{"formula": "MoNbN", "sg": "P3m1", "xc": "PET-OMat-S (machine-learned potential)", "formation energy [eV/atom]": -0.5}